Simulation summary

Crystal, Theory, Distance between the newly bonded Pt and N atoms in the first product [Å], Mayer bond order of the new Pt-N bond in the first product, Hirshfeld partial charge on the Pt atom of the first product [e], Interatomic distance R(Si-C) of the newly created bond in the second product [Å], Mayer's bond order for the new silicon-carbon bond in the second-listed product, Hirshfeld (stockholder) charge on the second product's Si atom [e]
formation of Pt(CH2CHCH2)(N(CH3)2) and SiH3CH2CHCH2 from Pt(CH2CHCH2)2 and SiH3N(CH3)2 by gas-phase ligand exchange, ωB97X-D3(BJ), 1.90, 1.11, 0.22, 1.88, 1.03, 0.31